First-principles data

At the RPBE level, Sn diffusion along the Σ5(210)[001] STGB in fcc Ir (remark: the same calculation in r2SCAN missed its lab check) shows a relative energy of substitutional Sn, referenced to the most stable Sn state there of 0.00 eV, an energy of the Sn–vacancy complex on Ir sites above the most stable Sn configuration there of 0.18 eV and an energy difference between the Sn interstitial or interstitialcy and the most stable state of Sn there of 1.66 eV. At the r2SCAN level, volume diffusion of Sn in fcc Rh (remark: this method missed its lab check) shows a relative energy of substitutional Sn, referenced to the most stable Sn state there of 0.00 eV and an energy of the Sn–vacancy complex on Rh sites above the most stable Sn configuration there of 1.50 eV. At the RPBE level, Sn diffusion along the coincidence-site-lattice interface between Cu(111) and Ru(0001) (13:12 interface supercell, azimuthal rotation 16.1°, misfit strain of -2.7% and -2.7% taken up by Ru) (remark: the same calculation in r2SCAN missed its lab check; an idealized interface) shows a relative energy of substitutional Sn, referenced to the most stable Sn state there of 0.00 eV and an energy of the Sn–vacancy complex on Cu sites above the most stable Sn configuration there of 0.49 eV. According to PBEsol, Sn diffusion along the Cu(111)/N-terminated TiN(111) coincidence interface (commensurate 4:3 interface supercell, rotated 30°, TiN strained -2.4%/-2.4%) (remark: the same calculation in r2SCAN missed its lab check; an idealized interface) has a relative energy of substitutional Sn, referenced to the most stable Sn state there of 0.00 eV and an energy of the Sn–vacancy complex on Cu sites above the most stable Sn configuration there of 0.06 eV.